DFT results

A Hf-on-In substitution (site 1 of 2) in In2AlP3 (space group P3m1, trigonal) (on 1 of 8 sublattice sites) was studied in DFT (PBEsol) (remark: doubtful: the moment doesn't fit the electron count, so bands are partly filled on this k-mesh), where its calculated maximum gap around the Fermi energy equals 1.141 eV and its calculated ε(lowest unoccupied) − ε(highest occupied) equals 0.000 eV.

Neutral Se on the S site in a sheet of MoSSe (supercell of 36 atoms) was studied in hybrid DFT (HSE06) (remark: doubtful), where its electron affinity equals 3.62 eV.